Formula & Symmetry & Theory & Remark & GeTe$_2$–GeSe$_2$ mixing energy (P$\bar{3}$m1 endmembers as reference) [meV/atom] \\
\hline
GeTeSe & P3m1 & vdW-DF3-opt2 & doubtful: the cell and its end members may not have kept one structure & 45.42 \\